First-principles data

| compound | symmetry | functional | formation energy [eV/atom] |
|---|---|---|---|
| barium iron oxide BaFeO3 | C2/c, no. 15 | r2SCAN+U | -2.13 |
| L12 MnPd3 | Pm-3m, no. 221 | PBE | -0.21 |
| zirconium iron phosphide ZrFe4P2 | P42/mnm, no. 136 | r2SCAN+rVV10 | -0.64 |
| ordered Cs0.5Li1.5Te | P4/nmm, no. 129 | r2SCAN | -1.21 |
| lanthanum palladium telluride LaPdTe | P63/mmc, no. 194 | PBE | -1.15 |
| LuY2O4Br | Cmcm, no. 63 | PBEsol | -3.39 |
| ordered Rb0.25Li0.75F | I-42m, no. 121 | r2SCANh | -2.99 |
| lanthanum titanium tantalum oxide LaTiTaO6 | C2, no. 5 | r2SCAN | -3.45 |